Calculations on NiAl5 (C2/m) (+4.5% biaxial strain in the (001) plane, other dimensions held) with PBEsol (remark: doubtful) yield a strain energy per atom of 38.92 meV per atom. Calculations on SnGeO4 (P-42_1m, #113) ([100], [001] shear strain component = +1.12%) with PET-OMat-S (machine-learned potential) yield a strain energy per atom of 0.430 meV per atom and a shearing stress (τ) of 1.101 GPa.